Computed values

Formula & Symmetry & System & Functional & Remark & Result \\
\hline
CdCuAgSiSe$_4$ & I$\bar{4}$, No. 82 & temperature: 600, bands: hse06, carriers: electrons, doping: 19 & AMSET without the carriers' screening of phonons (r2SCAN's bands fitted to HSE06's, with spin-orbit coupling) & - & electron mobility at 600 K (AMSET) 178 cm² V⁻¹ s⁻¹; AMSET-calculated n-type mobility at 600 K along the axis with the second-highest mobility 172 cm² V⁻¹ s⁻¹; POP share of the total electron scattering rate at 600 K (pure crystal) 94 %; Fröhlich scattering rate for electrons in the pristine material at 600 K 58.3 per ps; electron mobility at n = 10¹⁹ cm⁻³ and 600 K (AMSET) 131 cm² V⁻¹ s⁻¹; AMSET n-type conductivity at 600 K for n = 10¹⁹ cm⁻³ 209 S/cm \\
HgY$_2$O$_4$ & C2/m, No. 12 & - & DFT-HSE06 & - & computed minimum direct energy gap 3.82 eV; computed E$_g$ (with SOC) 3.73 eV \\
GaTi$_5$Sb$_3$ (10$\bar{1}$0) & P6$_3$/mcm, No. 193 & - & DFT-r2SCAN & - & electron work function 4.35 eV \\
Bi$_3$Ga$_4$As & P$\bar{4}$3m, No. 215 & - & r2SCAN+rVV10 & - & volume 29.1 A^3/atom \\
Na2AgP & Cmcm & - & r2SCAN+rVV10 & - & ΔE$_f$ -0.41 eV/atom \\
PtZrSi & Pnma, No. 62 & - & DFT-r2SCAN & - & net magnetization 0.00 Bohr magnetons per atom \\
Ca$_7$Ge$_3$N$_2$ & C2/m, No. 12 & temperature: 300 & Boltzmann equation in r2SCAN & without scattering by electrons; metallic, and in good metals electrons carry most of the heat; the lattice part leaves out scattering by electrons, so may be too high & r²SCAN-calculated mean κ$_{ph}$ at 300 K 1.61 W/(m·K); smallest principal value of the lattice thermal conductivity tensor at 300 K from the Boltzmann transport equation with r²SCAN 1.26 W/(m·K); ratio of largest to smallest principal lattice thermal conductivity at 300 K from the phonon Boltzmann equation at the r²SCAN level 1.47 \\
Al$_2$GeO$_6$H$_2$ & C2/c, No. 15 & - & DFT-r2SCAN & - & volumetric mass density 3.81 g/cm³; decomposition energy (negative if stable) 7 meV atom⁻¹; energy of cohesion 5.28 eV/atom \\
Sr2Cd15Sn2 & R-3m & (10-10) surface & DFT-r2SCAN & - & electron work function 3.82 eV \\
Li$_2$MgGeO$_4$ (lithium magnesium germanate) & Pmn2$_1$, No. 31 & - & G0W0 from r2SCAN & - & G0W0 quasiparticle lifetime of electrons 15 eV above the conduction band minimum 6.26 fs \\
SnAgCa & P$\bar{6}$m2, No. 187 & - & DFT-r2SCAN & - & transport spin polarization (negative if minority spins dominate) 0.00 %; lowest plasma frequency ω$_p$ along any direction 1.75 eV; free-carrier plasma frequency along the direction where it is highest 3.48 eV; electron mean free path–resistivity product λρ_0 36.0 10⁻¹⁶ Ω m²; ρλ figure of merit along the optimum axis 27.6 10⁻¹⁶ Ω m²; ρ × λ (worst-case axis) 90.9 10⁻¹⁶ Ω m² \\
Li$_2$SiO$_3$ (lithium metasilicate) & Cmc2$_1$, No. 36 & - & DFT-r2SCAN & - & lattice thermal conductivity along the most conductive direction at 300 K (BTE, r2SCAN) 16.34 W/(m·K) \\
Ta2VO6 & P42/mnm & - & DFT-r2SCAN & - & computed minimum direct energy gap 0.53 eV \\
Ga$_2$AgAsSe$_2$ & I$\bar{4}$m2, No. 119 & - & r2SCAN+rVV10 & - & lattice thermal conductivity along the a axis at 300 K from the Boltzmann transport equation with r2SCAN 2.23 W/(m·K); κ$_{lat}$,b (300 K, BTE, r2SCAN) 2.23 W/(m·K); c-axis κ$_{lat}$ at 300 K from first-principles Boltzmann transport (r²SCAN) 0.77 W/(m·K); Λ$_{50}$ at 300 K (phonon BTE, r2SCAN) 9.7 nm; κ$_L$ (avg., isotopically pure, 300 K, r2SCAN-BTE) 1.76 W/(m·K); four-phonon contribution to the total scattering rate of heat-carrying phonons at 300 K (BTE, r2SCAN) 26.0 % \\
VMnO$_4$ & Cmcm, No. 63 & temperature: 300 & r2SCAN+U & without scattering by spins & phonon thermal conductivity κ$_{ph}$ in the direction where it is highest, from the Boltzmann equation with r2SCAN+U at 300 K 7.10 W/(m·K); r2SCAN+U BTE mean phonon thermal conductivity at 300 K neglecting phonon-isotope scattering 6.44 W/(m·K); a-axis lattice thermal conductivity κ$_{lat}$ at 300 K (r2SCAN+U, phonon BTE) 7.10 W/(m·K); r2SCAN+U phonon thermal conductivity in the b direction at 300 K from the Boltzmann transport equation 5.16 W/(m·K); lattice thermal conductivity along the c axis at 300 K (BTE, r2SCAN+U) 7.04 W/(m·K) \\
LiSi$_2$P$_3$ & Cc, No. 9 & - & r2SCAN+rVV10 & - & shear modulus μ 42 GPa; E-modulus 105 GPa \\